- ScRhCoSi<sub>2</sub> [I-4m2], Rh<sub>Co</sub> (q = 0) center, 25-atom supercell: WC density of states within about 0.4 eV of the Fermi level 0.488 states/eV per atom
- IrAl2 [P31m], Sn substituting for Al (13-fold site), 1 in 36: PBEsol substitution energy 1.26 eV
- Cs<sub>2</sub>NaNbOF<sub>5</sub> [I4mm]: WC density of states within about 0.4 eV of the Fermi level 0.293 states/eV per atom
- BaHfAs<sub>2</sub> [R-3m], (11-20) surface plane, slab thickness = 6.0 Å: mBEEF (remark: doubtful: it includes the strain energy of another functional's geometry) surface energy 0.82 J/m2
- Sr<sub>3</sub>Ir<sub>2</sub>Ga<sub>4</sub> [C2/m], La<sub>Sr</sub> center (15-fold site), 1 out of 12: r2SCAN+SOC (remark: doubtful: it includes the strain energy of another functional's geometry) substitution energy -0.76 eV
- Cu<sub>2</sub>RhSe<sub>4</sub> [P2/m], N<sub>i</sub> (q = 0) center, 28-atom supercell: r2SCAN largest shift of a host atom 0.963 Å
- ScAl<sub>2</sub>N<sub>3</sub> [P3m1], V<sub>N</sub> (q = 0) center (site 6 of 6), pure-element reservoirs, 48-atom supercell: optB86b-vdW (remark: doubtful: it includes the strain energy of another functional's geometry) formation energy 5.76 eV
- CdZn<sub>2</sub>Se<sub>3</sub> [P2<sub>1</sub>/m], 2D slab, 2-layer: HSE06+D3 calculated smallest direct gap 2.816 eV
- MoAlCu4 [C2]: PET-OMat-S (machine-learned potential) shear modulus (Hill average) 39.43 GPa, Young's modulus (Hill average) 108.5 GPa, highest zone-centre vibration of the computed cell 326.7 cm⁻¹, energy of mixing from MoAl5 and MoCu5 in the R32 structure -43.88 meV/atom, Poisson's ratio (Hill average) 0.376, longitudinal speed of sound in a polycrystal 4.994 km/s
- Mg5SSe4 [Immm], (010) surface, 5.4 Å film: r2SCAN electron affinity 2.61 eV
- Cr<sub>6</sub>Rh<sub>5</sub>Pt [Immm], (001) surface plane, slab thickness = 11.2 Å: r2SCAN density of states within about 0.2 eV of the Fermi level 1.053 states/eV per atom, spin polarisation near the Fermi level 35.12 %, largest spin moment on one atom 3.455 μB
- Ge3Bi11SeTe21 [P31m]: B3LYP largest spin moment on one atom 0.167 μB
- ScAuAgGa, (110) film, about 9 Å thick, with Cu for the outermost Ag: r2SCAN density of states within about 0.2 eV of the Fermi level 0.401 states/eV per atom
- LaVN2 [P3121], (10-10) surface, 11.2 Å film: HSE06 magnetic moment 0.33 μB/atom
- Ti<sub>2</sub>NiAl [I4/mmm], (100) surface plane, slab thickness = 6.2 Å: r2SCAN surface energy 1.96 J/m2
- ordered PbS<sub>0.125</sub>Se<sub>0.375</sub>Te<sub>0.5</sub> [R-3m], Sb<sub>Se</sub> center, 1 out of 6: r2SCAN lattice constant a 8.937 Å, lattice constant c 22.05 Å, mean distance from the doped site to its 6 nearest neighbours 3.125 Å, change in volume per atom 0.288 %